Computed values

According to r2SCAN with HSE06 band edges, Rh at the Si position (Rh_{Si}) in 3C-SiC (remark: further charges may be stable) has an emission width at 300 K (hole capture at charge 0) of 0.37 eV.
At the HSE level, the (102) surface plane of BiSbSe3 (#62) (outermost layer Se, subsurface Bi, from the bulk band edges) shows an ionization energy of 5.5 eV.
At the r²SCAN level, a random alloy of Ba0.246Sr0.754O (Fm-3m) shows a volume of 18 Å³/atom.
According to r²SCAN, the (011) surface of Na2TeO3 (P21/c) (ending in O over Te) has a tensile surface stress averaged over directions of 0.5 N/m.
At the HSE level, interstitial H in CaAl2SiO6 (Cc) shows a transition level above valence band (+1/-1) of 4.44 eV and a transition level below conduction band (+1/-1) of 2.20 eV.
According to r2SCAN with HSE06 band edges, a Sb-site vacancy (V_{Sb}) in half-Heusler HfCoSb has a transition level above valence band (+1/0) of 0.72 eV, a transition level below conduction band (+1/0) of 0.76 eV, a transition level above valence band (0/-1) of 0.81 eV, a transition level below conduction band (0/-1) of 0.67 eV, a transition level above valence band (-1/-2) of 0.97 eV and a transition level below conduction band (-1/-2) of 0.51 eV.
At the r²SCAN level, the (001) surface plane of RhPS (#29) (outermost layer S, subsurface Rh) shows a work function of 4.9 eV.
According to r²SCAN, the (101) surface plane of mitscherlichite (K2CuCl4·2H2O) (outermost layer H, subsurface Cl) has a surface energy of 0.2 J/m2.
According to r2SCAN+U, the (11-20) surface of Ni2InSbO6 (R3) (ending in O over O and O, from the bulk band edges) has an electron affinity of 5.7 eV.
At the HSE level, C at the Sb position (C_{Sb}) in AgIn2SbTe2 (#36) shows a transition level above valence band (0/-1) of 0.17 eV and a transition level below conduction band (0/-1) of 0.30 eV.
At the r²SCAN level, the (100) surface plane of Ta2Si (#62) (outermost layer half a layer of Si, subsurface Ta) shows a surface energy of 2.9 J/m2.
According to r2SCAN+rVV10, C7H8O2S (P21/c) has an energy above hull of 194 meV/atom, a cohesive energy of 4.76 eV/atom and a density of 1.51 g/cm³.
According to r²SCAN, a neutral B-site vacancy (V_{B}) in Co21Sn2B6 (#225) (B-rich chemical potentials) has a unrelaxed formation energy of 1.97 eV and a change of net moment of 2.4 μB.
According to r²SCAN, the (010) surface plane of Ca3Ru2O7 (#13) (outermost layer 2 O, subsurface O) has a moment within spheres of topmost atoms (Ru) of 1.09 μB.
At the HSE level, the (100) surface plane of yavapaiite-type SrGe(PO4)2 (#12) (outermost layer O, subsurface O and P, from the bulk band edges) shows an electron affinity of 4.0 eV.
According to r²SCAN, the (010) surface plane of Ca4Ni3(CN)2C (#12) (outermost layer Ca4Ni3(CN)2C, subsurface Ca4Ni3(CN)2C) has a surface energy of 1.1 J/m2.
At the r2SCAN+rVV10 with HSE06 band edges level, a Cd-site vacancy (V_{Cd}) in CdC4N2H4Cl2 (#12) (Δμ from equilibrium with the host's decomposition products) (remark: further charges may be stable) shows a formation energy with Fermi level in mid gap of 4.76 eV.
According to HSE, the (01-12) surface plane of KIn3Cr2O8(OH)6 (#166) (outermost layer 2 O, subsurface 2 H, KIn, 2 H, 2 O, O, 2 O, O and CrH, from the bulk band edges) has an ionization energy of 8.6 eV.
At the r2SCAN with HSE06 band edges level, interstitial O in SrBi6O4(PO4)4 (P-1) (in the growth that favours it most) shows a formation energy with Fermi level in mid gap of 2.21 eV.
At the r2SCAN+rVV10 with HSE06 band edges level, Li at the Hg position (Li_{Hg}) in ordered Mg0.75Hg0.25Te (#215) (remark: further charges may be stable) shows a transition level above valence band (0/-1) of 0.35 eV and a transition level below conduction band (0/-1) of 1.64 eV.
At the r2SCAN+rVV10 with HSE06 band edges level, O at the S position (O_{S}) in InSbS (#12) (defect formation energy minimized over growth conditions) shows a formation energy with Fermi level in mid gap of 0.78 eV.
According to r²SCAN, the (11-20) surface of Ce3BeCrS7 (P63) (ending in Ce over CeS2, 2 S, Ce and 2 S) has a tensile surface stress averaged over directions of 0.3 N/m.
According to r2SCAN+rVV10, the (111) surface plane of C22H24CuN4O4 (#2) (outermost layer H, subsurface half a layer of H, half a layer of H and NH, from the bulk band edges) has an ionization energy of 4.6 eV.
According to HSE, W on Nb's site in LiNb3O8 (Cmcm) (site 8f at 0 0.13 0.56) (remark: further charges may be stable) has a transition level above valence band (+1/0) of 3.60 eV and a transition level below conduction band (+1/0) of 0.55 eV.